| formula | space group | method | bulk modulus B0 [GPa] |
|---|---|---|---|
| Hf₂Rh₃Sn | P3̄m1 | r²SCAN | 180 |
| Ag₂PdY₃ | P4/mmm | r²SCAN | 79 |
| CaYRhPd | P4mm | r²SCAN | 78 |
| Sr2MgGa | Fm-3m | r²SCAN | 26 |
| CaLa2Pt2 | P4/mbm | r²SCAN | 69 |
| ordered IrGa₀.₅Al₀.₅ | P4/mmm | r²SCAN | 250 |
| Pd₂W | Immm | r²SCAN | 262 |
| Cu₄IrLa | Cmmm | r²SCAN | 137 |
| ordered SrIr₂Sn₀.₅Ge₁.₅ | P4̄m2 | r²SCAN | 132 |
| Ba₃N₇P₃ | P2/c | r²SCAN | 96 |
| Sr2MgAg3Zn4 | P-4m2 | r²SCAN | 52 |
| InPdSn | F4̄3m | r²SCAN | 89 |
| CdCl2-type NiO₂ | - | r2SCAN+U+rVV10 | 86 |
| Ag₄Sn₃Sr₂Zn | P4̄m2 | r²SCAN | 57 |
| CoFe₄Ir₅ | Pmmm | r²SCAN | 253 |
| ZrAu4Ga2 | R-3m | r²SCAN | 120 |
| B₂MnMo | Amm2 | r²SCAN | 256 |
| Al₉CaMg₂ | R3̄m | r²SCAN | 68 |
| HfLa₂MgO₆ | P2₁/c | r²SCAN | 151 |
| Mg2In7 | P-31m | r²SCAN | 35 |
| O₇OsTb₃ | Cmcm | r²SCAN | 157 |
| Ba2PtAg2 | C2/m | r²SCAN | 36 |
| C₂H₁₂Fe₂N₂O₁₀P₂ | P2₁/c | r2SCAN+U+rVV10 | 60 |
| Ca2La3Pt2 | C2/m | r²SCAN | 35 |
| KNaGdNbO5 | P4/nmm | r²SCAN | 86 |
| Bi₂FeO₈Sb | Cmmm | r2SCAN+U | 164 |
| PrP3O9 | C2221 | r²SCAN | 73 |
| CaO₄Pt₂ | P4₂/mmc | r²SCAN | 93 |
| BaMgSn₃ | I4̄m2 | r²SCAN | 38 |
| BPd₂ | Pnnm | r²SCAN | 186 |
| AgCa₅Rh₂ | I4/mcm | r²SCAN | 36 |
| Ba₂Mg₇ | R3̄m | r²SCAN | 26 |